1. FeGe2, film with its surfaces parallel to the (100) planes, about 9 Å thick, with Pb for the outermost Ge: HISS density of states within about 0.2 eV of the Fermi level 0.319 states/eV per atom, spin polarisation near the Fermi level -24.32 %, largest spin moment on one atom 2.700 μB